PET-OMAD-S (machine-learned potential) gives RbTlI₂ (R-3m) a volume of 44.3 Å³/atom.
mTASK gives Va_Mg× in ordered Mg₀.₅Zn₀.₅O (P6₃mc) (32-atom cell) a theoretical widest gap near the Fermi level of 3.063 eV and a theoretical gap between filled and empty levels of 0.028 eV. Experimentally, Mg0.5Zn0.5O (alloy) has a band gap of 4.5 eV (film).
LDA predicts that the (010) surface plane of Bi₂S₂Se (Immm) (13.8 Å film) has an ionization energy of 5.46 eV.
PBEsol gives the (11-20) surface plane of CsSnBi (P6₃mc) (9.2 Å film) an ionization energy of 3.42 eV.
PBEsol gives La2PdCuGe2 (P-6m2) a lowest optical phonon at the zone centre (negative if imaginary) of 22.39 cm⁻¹.
HISS gives the (10-10) surface plane of Ti₂Co₃Ge (P6₃/mmc) (8.3 Å film) a density of states within about 0.2 eV of the Fermi level of 0.596 states/eV per atom.
AM05 gives the (110) surface of TiCoNiCu (P4mm) (4.2 Å film) (remark: doubtful: the average over energy may be far from the value at the Fermi level itself, and can even change the other way) a density of states within about 0.2 eV of the Fermi level of 0.975 states/eV per atom.
r²SCAN+D4 gives Bi_Se in a sheet of Th₂S₂SeH₂ (1 in 4) a theoretical widest gap near the Fermi level of 2.374 eV.
HSE06 gives TaNbSnO₆ (Cm) a density of 6.039 g/cm³, a lattice constant a of 9.953 Å, a lattice constant b of 3.839 Å, a lattice constant c of 7.671 Å, a β of the conventional cell of 113.6 ° and a mean distance from Ta to its 6 nearest neighbours of 1.998 Å.
r2SCAN predicts that Bi_Sb in Cu₅Sb (C2/m) (1 in 6) has a density of states within about 0.4 eV of the Fermi level of 0.263 states/eV per atom.
MS0 gives Va_As× (3-fold site) in As₃Se₂ (R-3m) (35-atom cell) a density of states within about 0.4 eV of the Fermi level of 0.347 states/eV per atom.
HSE06 predicts that Lu substituting for Sn in MnSn2 (I4/mcm) (1 in 16) has a density of states within about 0.4 eV of the Fermi level of 0.423 states/eV per atom, a spin polarisation near the Fermi level of -14.92 %, a net spin moment of the cell of 32.07 μB and a largest spin moment on one atom of 4.330 μB.
mBEEF gives Hᵢ× in Sc₈As₃Te₃Se (R-3m) (30-atom cell, from the pure elements) (remark: doubtful: it includes the strain energy of another functional's geometry) a formation energy of -0.49 eV.
r²SCAN+rVV10 gives the (100) surface of CsCuF3 (P4/mbm) (9.7 Å film) a net magnetic moment of 0.20 μB/atom.
HSE06 predicts that SrMgZnCuSi₂ (C2/m) has a theoretical band gap of 0.00 eV.
SevenNet-l3i5 (machine-learned potential) predicts that Ag2Sn2SiGe3Te8 (C2/m) has a volume of 27.7 Å³/atom.
r2SCAN predicts that the (11-20) surface plane of Y₄ZnC₂Bi (P-6m2) (7.2 Å film) has a density of states within about 0.2 eV of the Fermi level of 0.319 states/eV per atom.
PET-OMat-S (machine-learned potential) gives Hgᵢ× in Tl₂HgSe₂ (P2₁/c) (30-atom cell, from the pure elements) a formation energy of 1.00 eV.
SCAN+rVV10 predicts that the (100) surface plane of MoNi₅ (Cmmm) (3.6 Å film) (remark: doubtful: it includes the strain energy of another functional's geometry) has a surface energy of 2.88 J/m2.
r2SCAN gives Nb₆CP₂ (C2/m) a density of states within about 0.4 eV of the Fermi level of 0.434 states/eV per atom.
SOGGA predicts that Zn substituting for Au in Ni2AuSn4 (R-3m) (1 in 4) has a density of states within about 0.4 eV of the Fermi level of 0.392 states/eV per atom.
HISS+SOC gives the (100) surface of K2NaSbO4 (I-4) (15.3 Å film) a theoretical band gap of 5.09 eV.
PBEsol gives a neutral Ga vacancy (site 1 of 5) in Ga5AlP5As (P3m1) (48-atom cell, from the pure elements) (remark: doubtful) a formation energy of 4.09 eV.
r2SCAN predicts that Al_Ni in wolframite-type nickel molybdate (1 in 4) (remark: not the ground state) has a net spin moment of the cell of 5 μB and a largest spin moment on one atom of 1.580 μB.
PBEsol predicts that Fe₄Ir₄Mn₄AlGa₃ (P-43m) has an energy of mixing from FeIrMnGa and FeIrMnAl in the F-43m structure of -1.366 meV/atom, a shear modulus (Hill average) of 71.84 GPa, a Young's modulus (Hill average) of 191.6 GPa, a highest zone-centre vibration of the computed cell of 344.5 cm⁻¹ and a Poisson's ratio (Hill average) of 0.333.
r2SCAN predicts that the (11-20) surface of Rh2CoAl (P3m1) (5.4 Å film) has a net magnetic moment of 0.86 μB/atom.
HSE06+BSE predicts that Pb₂HfZrO₆ (R-3) has a median energy of the optical transitions of 6.095 eV.
MEAM (force field) predicts that Fe₅Al₆ (Immm) (remark: without LO-TO splitting) has a highest zone-center phonon frequency of 443 cm-1.
PBEsol predicts that Sb_Se in ZnAlAsSe (R3m) (1 in 7) has a theoretical widest gap near the Fermi level of 1.319 eV and a theoretical gap between filled and empty levels of 0.000 eV.
MACE-MPA-0 (machine-learned potential) predicts that Ni_Pd (site 1 of 3) in Pd₃CuSe₆ (R3) (1 in 12) has a substitution energy of 0.06 eV.
HSE06+D3(BJ) gives an atomically thin sheet of antimony phosphide (SbP) (P-1) (2 layers) (remark: doubtful) a work function of 4.52 eV.
HSE06 gives Ga_Se× (next to 2 Ga and 2 In) in ordered In₁.₅Ga₁.₅Se₄ (R-3m) (28-atom cell) a density of states within about 0.4 eV of the Fermi level of 0.132 states/eV per atom.